WPtO<sub>4</sub> (#65) was studied in LAK, where its density of states within about 0.2 eV of the Fermi level equals 0.374 states/eV per atom.